{"compound": "Pd4Sn", "space_group": "#43", "method": "MACE-MPA-0 (machine-learned potential)", "ΔHf [eV atom⁻¹]": -0.37}
{"compound": "PdTa2S4Te2", "space_group": "#12", "method": "MACE-MPA-0 (machine-learned potential)", "remark": "doubtful: it includes the strain energy of another functional's geometry", "ΔHf [eV atom⁻¹]": -0.68}
{"compound": "La5GeSe4", "space_group": "#87", "system": "neutral Ge on the Se site, 30-site supercell, all Δμ = 0 relative to the elemental phases", "method": "r2SCAN meta-GGA", "ΔEf [eV]": 2.19}
{"compound": "SrCaCu2F8", "space_group": "#82", "system": "In atom occupying a Cu lattice site (site 2 of 2), 1 of 8 replaced", "method": "HSE06 hybrid DFT", "calculated energy of the lowest unoccupied state relative to the highest occupied state [eV]": 1.774, "net spin magnetization integrated over the cell [Bohr magnetons]": 6, "maximum atom-resolved spin moment [Bohr magnetons]": 0.837}
{"compound": "4Hb-tantalum disulphide", "system": "Pt atom occupying a Ta lattice site (site 1 of 2), 1 of 12 replaced", "method": "r2SCAN+rVV10+SOC", "electronic DOS in a window of about ±0.4 eV centered on the Fermi energy [states/eV per atom]": 0.459}
{"compound": "CaMg2Cu2", "space_group": "#139", "system": "Co atom occupying a Cu lattice site, 1 of 10 replaced", "method": "r2SCAN meta-GGA", "energy of substitution [eV]": 1.20}
{"compound": "NaTl3Cu4Te2O12", "space_group": "C2/m", "method": "HSE06 hybrid DFT", "remark": "not the ground state", "calculated largest spacing between adjacent energy levels near the Fermi level [eV]": 2.821, "calculated energy of the lowest unoccupied state relative to the highest occupied state [eV]": 2.821, "maximum atom-resolved spin moment [Bohr magnetons]": 0.740}
{"compound": "TlSe-type In0.5Ga0.5Te", "system": "Pd atom occupying an In lattice site, Pd doping level: 25%", "method": "SCAN", "calculated energy of the lowest unoccupied state relative to the highest occupied state [eV]": 0.000}
{"compound": "Ta3Mo2Rh", "space_group": "#65", "method": "PET-OMAD-S (machine-learned potential)", "ΔHf [eV atom⁻¹]": -0.31}
{"compound": "Sc6As2Te3Se", "space_group": "P-1", "system": "I substituting for Te (site 1 of 2), 1 in 9", "method": "DFT-LDA", "electronic DOS in a window of about ±0.4 eV centered on the Fermi energy [states/eV per atom]": 0.541}
{"compound": "Ga2Al3PAs4", "space_group": "R3m", "method": "PET-MAD-S 1.6 (machine-learned potential)", "shear modulus (VRH average) [GPa]": 41.39, "VRH-averaged elastic modulus E [GPa]": 103.4, "elastic tensor component C11 [GPa]": 131.4, "elastic tensor component C12 [GPa]": 40.93, "elastic tensor component C13 [GPa]": 32.69, "elastic tensor component C33 [GPa]": 141.4}
{"compound": "Sc3Zn2In", "space_group": "P4/mmm", "method": "PET-OMat-S (machine-learned potential)", "remark": "without LO-TO splitting", "top zone-centre optical mode [cm⁻¹]": 206}
{"compound": "Ni3Bi2Se2", "space_group": "C2/m", "system": "neutral Se-on-Bi antisite (site 1 of 2), 28-atom cell, from the pure elements", "method": "DFT (PBEsol)", "ΔEf [eV]": 0.17}
{"compound": "InGeGaTe3", "space_group": "#156", "system": "neutral Te self-interstitial, 24-site supercell, all Δμ = 0 relative to the elemental phases", "method": "SevenNet-l3i5 (machine-learned potential)", "ΔEf [eV]": 1.71}
{"compound": "TiVO4", "space_group": "#26", "method": "DFT (PBEsol)", "remark": "without LO-TO splitting", "top zone-centre optical mode [cm⁻¹]": 906}
{"compound": "Ag2RhCl6", "space_group": "#148", "method": "r2SCAN+D3(BJ)-ATM+SOC", "volume per atom [A^3/atom]": 22.6}